Cd2Hg2SSe3 in Amm2
functional: SCAN+rVV10
mixing enthalpy with respect to Amm2 Cd<sub>4</sub>SSe<sub>3</sub> and Amm2 Hg<sub>4</sub>SSe<sub>3</sub>: 5.512 meV per atom

orthorhombic Cd<sub>3</sub>HgSSe<sub>3</sub> in Amm2
functional: B1WC
remark: doubtful: it includes the strain energy of another functional's geometry
mixing enthalpy with respect to Amm2 Cd<sub>4</sub>SSe<sub>3</sub> and Amm2 Hg<sub>4</sub>SSe<sub>3</sub>: 7.496 meV per atom